AlB2N3 (#12) was studied in HSE06@PBE, where its computed band gap equals 4.43 eV.